r²SCAN predicts that Y2Mg3P4 [P-43m, no. 215] (at the lattice parameters of Mg3Y2As4) has a conduction-band effective mass of 0.47 m0.